First-principles data

3C-silicon carbide (F-43m), interstitial O (O_i)
functional: r2SCAN with HSE06 band edges
remark: a further charge may be stable; a lower state may be missing
sole stable charge state: 0.00 e